Simulation summary

rev-vdW-DF2 run on half-Heusler TiCoSb in F-43m, at 6 GPa finished: calculated band gap = 1.13 eV
PBEsol run on TiPt3 in Pm-3m, on the lattice of TiCo3 finished: calculated band gap = 0.00 eV